Calculated properties

| crystal | symmetry | system | theory | donor level (+/0) above Ev [eV] | acceptor level (0/-) above Ev [eV] | transition level (-/3-) above Ev [eV] |
|---|---|---|---|---|---|---|
| ordered Hf0.5Zr0.5O2 | Pc | Y-vacancy pair (Y_Hf–V_O), ordered alloy | r2SCAN | 3.06 | 3.55 | 4.47 |